compound  symmetry  system  functional  remark  result
HgCuAgGeSe4  I-4  -  r2SCAN  -  length of lattice vector a 5.919 Å; c-axis length 11.33 Å
rubidium platinum hydride (Rb2PtH6)  Fm-3m  Cs at the Rb position, 1-in-16 replacement  r2SCAN  -  length of lattice vector a 8.532 Å; ⟨dNN⟩ (dopant site, 12-fold coordination) 3.121 Å; atomic volume change ΔΩ/Ω0 1.258 %
WRhPt14 intermetallic  P4/mmm  neutral Rh-on-Pt antisite defect (site 5 of 5), 32 atoms per supercell  r²SCAN+SOC  -  DOS within ~0.4 eV of EF 1.129 states/eV per atom
RuCoCu2Al6  P3m1  neutral Cu vacancy (next to 8 Al and 3 Co), 30-atom cell, from the pure elements  r2SCAN  -  E_f 1.4 eV
YAgSe2  P-421m  (100) surface, 16.6 Å film  r2SCAN  -  surface energy σ 0.6 J m-2
CaZrTeO6  P312  H substituting for O, 1 in 18  r2SCAN  -  total magnetization of the cell 1 Bohr magnetons; highest spin magnetic moment among all atomic sites 0.144 Bohr magnetons
Pd3Au12In intermetallic  P4/mmm  neutral In-on-Pd antisite defect (site 1 of 2), 32 atoms per supercell  PBEsol  -  DOS within ~0.4 eV of EF 0.349 states/eV per atom
beta-plumbic oxide  -  Fe at the Pb position, 1-in-8 replacement  PBEsol  doubtful: the moment doesn't fit the electron count, so bands are partly filled on this k-mesh  total magnetization of the cell 2.741 Bohr magnetons; highest spin magnetic moment among all atomic sites 2.235 Bohr magnetons
FeB-type zirconium monogermanide(110) surface  -  t_film = 6.8 Å  r²SCAN+D3(BJ)  -  surface energy σ 1.8 J m-2
barium lanthanum tantalum oxide (Ba2LaTaO6)  R-3  Mn at the Ta position, 1-in-4 replacement  HSE06  -  calculated maximum bandgap in the neighbourhood of the Fermi energy 3.331 eV; calculated energy gap between occupied and unoccupied states 0.000 eV; total magnetization of the cell 2 Bohr magnetons; highest spin magnetic moment among all atomic sites 3.136 Bohr magnetons
PdNi3 intermetallic  C2/m  -  PET-OMat-S (machine-learned potential)  -  bulk modulus B0 189 GPa
hafnium tantalum selenide (Hf2TaSe6)  -  neutral Ta-on-Hf antisite defect in a sheet, 36-atom supercell, elemental reference states  MACE-MPA-0 (machine-learned potential)  -  E_f 1.8 eV